First-principles data

## (001)-oriented WCr surface (Imma, orthorhombic), 4.3 Å thin film
BLYP results
work function Φ: 3.99 eV

## (100)-oriented MoCoNi₂ surface (I4/mmm, tetragonal), 7.0 Å thin film
LDA results
work function Φ: 4.99 eV

## (100)-oriented ZrMnPt₂ surface (I-4m2, tetragonal), 5.9 Å thin film
vdW-DF-C09 results
work function Φ: 4.11 eV

## (10-10)-oriented Ba₂IrNiZn₆ surface (R-3m, rhombohedral), 7.6 Å thin film
HSE06 results
work function Φ: 2.84 eV

## (101)-oriented SrCoZnP surface (P4/nmm, tetragonal), 10.6 Å thin film
PBEsol results
work function Φ: 3.35 eV

## (001)-oriented BaCuSi surface (P2₁3, cubic), 6.5 Å thin film
r2SCAN results
work function Φ: 2.76 eV

## (100)-oriented LaRuNiGa₂ surface (P4/nmm, tetragonal), 8.7 Å thin film
PBEsol results
work function Φ: 3.90 eV

## Sr3Ni3Ga4 (R3m), (11-20) surface, 10.3 Å film
r2SCAN results
work function Φ: 2.99 eV

## (100)-oriented LaCoGe₃ surface (I4mm, tetragonal), 4.3 Å thin film
r2SCAN results
work function Φ: 4.15 eV

## (001)-oriented InNiO₃ surface (Pnma, orthorhombic), 10.2 Å thin film
LDA results
remark: doubtful
work function Φ: 5.99 eV

## (100)-oriented SrRhNiSb₂ surface (P4/nmm, tetragonal), 4.5 Å thin film
HSE06 results
remark: doubtful: the k-mesh, or the interpolation on it, may be too coarse
work function Φ: 3.91 eV

## (101)-oriented Nb₅Se₄ surface (I4/m, tetragonal), 6.4 Å thin film
HSE06 results
work function Φ: 3.84 eV